Relaxed structures from a DFT study of the reaction O-In(NMe2)2* + H2O → O-In(NMe2)(OH)* + HNMe2 (co-reactant's ligand exchange; following O-H* + In(NMe2)3 → O-In(NMe2)2* + HNMe2; the grafted In is bonded to two O of the surface) on hydroxylated bixbyite In2O3(111), with 3.4 bridging OH per nm²

They can include metastable forms and reference structures, such as a clean host or a free molecule. Learned potentials proposed many of the starting structures, and made any amorphous part.

A slab (C2H18In49NO79), relaxed in r2SCAN+rVV10 with the first 49 atoms held:
149
Lattice="14.3236 0 0 -7.1618 12.4046 0 0 0 27.5" pbc="T T F"
H 4.276 0.312 6.001
H 11.913 3.546 6
H 5.291 8.563 6
H 0.086 6.326 6.257
H -1.729 9.163 6.256
H 1.632 9.319 6.257
O 4.125 0.157 6.938
O 12.12 3.493 6.937
O 5.232 8.755 6.94
O -0.043 6.332 7.211
O 1.694 9.202 7.21
O -1.659 9.272 7.21
O 3.449 5.996 7.622
O -3.696 6.416 7.621
O 0.241 12.394 7.621
O 8.838 3.029 7.812
O 5.363 3.233 7.812
O 7.277 6.14 7.812
O 10.528 0.13 7.859
O 2.008 3.218 7.858
O 8.942 9.052 7.859
In -1.904 5.331 8.169
In 3.492 8.091 8.17
In -1.595 11.385 8.169
In 3.666 1.933 8.328
In 7.031 1.986 8.265
In 10.812 2.209 8.328
In 9.084 5.096 8.264
In 5.364 5.319 8.264
In 7 8.26 8.328
In -0.003 8.269 8.389
In 1.7 5.216 8.525
In -3.497 8.32 8.525
In 1.79 11.269 8.525
In 0.347 2.245 8.673
In -5.394 10.978 8.673
In 5.04 11.583 8.672
O 1.87 0.644 8.817
O 12.826 1.298 8.816
O 6.782 10.46 8.818
O -0.257 4.351 9.133
O 3.517 10.007 9.134
O -3.268 10.448 9.133
O 5.279 0.783 9.196
O 11.002 4.181 9.196
O 5.198 7.437 9.195
O -1.653 7.294 9.305
O 1.667 7.327 9.305
O -0.021 10.185 9.306
O 7.272 2.259 10.347
O 5.42 4.941 10.345
O 8.715 5.203 10.325
O 10.533 1.845 10.516
O 7.463 8.229 10.514
O 3.479 2.362 10.573
O 1.95 4.871 10.728
O -3.899 8.266 10.673
O 1.946 11.641 10.688
O 0.285 2.024 10.841
O -5.556 11.128 10.837
O 5.255 11.637 10.829
In 2.044 0.859 11.143
In 5.393 1.319 11.227
In 12.517 1.339 11.176
In 10.5 4.043 11.21
In 5.604 7.084 11.183
In 6.887 10.195 11.172
In -0.018 4.133 11.315
In -3.568 10.311 11.283
In 3.574 10.332 11.31
In 7.139 4.146 11.382
In 1.776 6.928 11.437
In 8.742 1.2 11.456
In 8.917 6.986 11.453
In -2.053 7.386 11.45
In 0.261 10.492 11.453
In 3.814 4.22 11.574
O -0.272 6.262 11.781
O 1.889 9.006 11.786
O -1.593 9.511 11.764
O -3.274 12.36 11.902
O -1.937 3.382 11.969
O 5.203 9.031 11.959
O 6.84 0.053 12.126
O 10.846 5.931 12.125
O 3.777 6.445 12.082
O 8.87 3.33 12.369
O 7.031 6.062 12.352
O 5.541 3.101 12.462
O 12.574 0.889 13.263
O 1.624 0.968 13.274
O 7.193 10.522 13.302
O 9.107 0.821 13.443
O -3.852 10.132 13.437
O 0.273 3.966 13.487
O 9.055 7.52 13.457
O 3.588 10.667 13.455
O 3.301 4.216 13.713
O -1.84 7.604 13.797
O 0.359 10.205 13.777
In -0.341 6.029 13.95
O 1.537 6.957 13.914
In 2.106 9.128 13.968
In -1.751 9.657 13.954
In -3.694 12.22 14.024
In 5.391 9.482 14.116
In -1.712 3.015 14.171
In 3.681 6.248 14.199
In 7.31 0.002 14.311
In 14.274 0.018 14.252
In 1.846 2.844 14.333
In -3.648 6.346 14.328
In 10.817 0.174 14.446
In 8.966 2.959 14.439
In 7.375 6.374 14.419
In 8.77 9.336 14.487
In 5.321 3.277 14.614
O 3.822 1.713 14.815
O -1.998 5.049 14.765
O 5.551 5.406 14.795
O 3.807 8.237 14.81
O -1.791 11.562 14.809
O 7.09 2.111 14.89
O 8.98 5.065 14.883
O 10.837 2.256 15.036
O 6.94 8.355 15.044
O -5.448 11.421 15.346
O -0.398 1.78 15.399
O 5.406 11.396 15.383
O -4.076 8.14 15.682
O 1.913 11.841 15.665
H 0.26 2.154 16.057
H 5.506 11.338 16.339
H -5.128 11.629 16.258
O 1.692 2.889 16.395
H -4.141 8.041 16.636
H 1.876 11.978 16.616
In 3.372 1.89 16.896
N 4.941 3.33 16.994
H 3.459 4.832 17.026
H 5.125 5.421 17.245
H 6.569 2.039 17.356
H -3.191 11.885 17.405
H 6.947 3.754 17.5
C 4.426 4.616 17.488
O -4.026 12.361 17.495
C 6.18 2.995 17.704
H 4.277 4.595 18.576
H 6.026 2.96 18.79

A slab (C2H18In49NO79), relaxed in r2SCAN+rVV10 with the first 49 atoms held:
149
Lattice="14.3236 0 0 -7.1618 12.4046 0 0 0 27.5" pbc="T T F"
H 4.276 0.312 6.001
H 11.913 3.546 6
H 5.291 8.563 6
H 0.086 6.326 6.257
H -1.729 9.163 6.256
H 1.632 9.319 6.257
O 4.125 0.157 6.938
O 12.12 3.493 6.937
O 5.232 8.755 6.94
O -0.043 6.332 7.211
O 1.694 9.202 7.21
O -1.659 9.272 7.21
O 3.449 5.996 7.622
O -3.696 6.416 7.621
O 0.241 12.394 7.621
O 8.838 3.029 7.812
O 5.363 3.233 7.812
O 7.277 6.14 7.812
O 10.528 0.13 7.859
O 2.008 3.218 7.858
O 8.942 9.052 7.859
In -1.904 5.331 8.169
In 3.492 8.091 8.17
In -1.595 11.385 8.169
In 3.666 1.933 8.328
In 7.031 1.986 8.265
In 10.812 2.209 8.328
In 9.084 5.096 8.264
In 5.364 5.319 8.264
In 7 8.26 8.328
In -0.003 8.269 8.389
In 1.7 5.216 8.525
In -3.497 8.32 8.525
In 1.79 11.269 8.525
In 0.347 2.245 8.673
In -5.394 10.978 8.673
In 5.04 11.583 8.672
O 1.87 0.644 8.817
O 12.826 1.298 8.816
O 6.782 10.46 8.818
O -0.257 4.351 9.133
O 3.517 10.007 9.134
O -3.268 10.448 9.133
O 5.279 0.783 9.196
O 11.002 4.181 9.196
O 5.198 7.437 9.195
O -1.653 7.294 9.305
O 1.667 7.327 9.305
O -0.021 10.185 9.306
O 7.272 2.262 10.346
O 5.422 4.94 10.346
O 8.713 5.204 10.325
O 10.534 1.845 10.515
O 7.463 8.229 10.515
O 3.48 2.362 10.57
O 1.951 4.87 10.728
O -3.901 8.268 10.674
O 1.95 11.639 10.687
O 0.284 2.024 10.842
O -5.556 11.131 10.838
O 5.257 11.637 10.83
In 2.045 0.861 11.143
In 5.395 1.317 11.227
In 12.517 1.34 11.175
In 10.498 4.044 11.209
In 5.604 7.084 11.183
In 6.888 10.196 11.173
In -0.022 4.137 11.311
In -3.569 10.315 11.286
In 3.576 10.332 11.31
In 7.137 4.145 11.387
In 1.778 6.926 11.437
In -2.054 7.388 11.45
In 8.742 1.2 11.452
In 8.916 6.987 11.454
In 0.264 10.489 11.453
In 3.816 4.217 11.572
O -0.273 6.266 11.779
O 1.894 9.003 11.784
O -1.595 9.513 11.761
O -3.276 12.364 11.908
O -1.941 3.382 11.967
O 5.205 9.032 11.96
O 6.848 0.053 12.117
O 10.846 5.932 12.126
O 3.779 6.442 12.083
O 8.87 3.33 12.369
O 7.028 6.061 12.355
O 5.539 3.092 12.469
O 12.578 0.891 13.266
O 1.629 0.976 13.277
O 7.196 10.525 13.305
O 9.11 0.824 13.44
O -3.859 10.138 13.44
O 0.266 3.973 13.477
O 9.052 7.52 13.458
O 3.591 10.668 13.457
O 3.309 4.205 13.71
O -1.84 7.607 13.796
O 0.365 10.2 13.772
In -0.342 6.033 13.949
O 1.541 6.952 13.911
In 2.11 9.124 13.965
In -1.751 9.66 13.95
In -3.691 12.225 14.035
In 5.393 9.483 14.116
In -1.715 3.019 14.168
In 3.683 6.242 14.199
In 7.315 0.003 14.305
In 14.279 0.023 14.252
In 1.834 2.857 14.327
In -3.65 6.346 14.329
In 10.818 0.175 14.445
In 8.964 2.959 14.438
In 7.373 6.372 14.422
In 8.77 9.337 14.488
In 5.31 3.265 14.626
O -1.999 5.052 14.767
O 5.55 5.397 14.803
O 3.811 8.233 14.808
O -1.781 11.574 14.763
O 3.794 1.704 14.879
O 7.087 2.112 14.89
O 8.979 5.063 14.882
O 10.836 2.257 15.037
O 6.939 8.356 15.047
O -0.389 1.793 15.397
O -5.446 11.432 15.357
O 5.412 11.402 15.385
O -4.084 8.132 15.676
O 1.913 11.844 15.663
H 0.253 2.196 16.053
H 5.509 11.341 16.342
H -5.189 11.647 16.284
O 1.666 3.01 16.379
H -4.075 8.08 16.635
H 1.866 11.987 16.613
In 3.306 1.962 16.931
N 4.938 3.328 17.022
H 3.534 4.903 17.077
H 5.226 5.408 17.275
H 6.497 1.95 17.363
H 6.966 3.642 17.519
C 4.494 4.636 17.526
O 2.933 0.068 17.586
C 6.162 2.923 17.721
H -4.472 12.402 18.511
H 4.36 4.619 18.616
H 6.013 2.886 18.808
